Simulation summary

We ran HSE06 hybrid DFT on IrGe (F-43m) and found that its calculated band gap E_g is 0.0 eV. When IrGe (phase not stated) is measured, the band gap is 0 eV (a metal, no gap).